Calculated properties

triclinic ZnInCl₃ in P1, No. 1 was studied in HSE06, where its calculated band gap equals 3.94 eV.
orthorhombic Cs₂P₂Se₆ in Immm, No. 71 was studied in r2SCAN+rVV10 shifted to the HSE06 gap, where its calculated onset above band gap equals 0.26 eV, its onset of direct absorption at 10 per μm equals 2.53 eV, its direct absorption at 589 nm equals 2.5 per μm and its efficiency of an ideal solar cell 0.5 μm thick by direct absorption equals 20.4 %.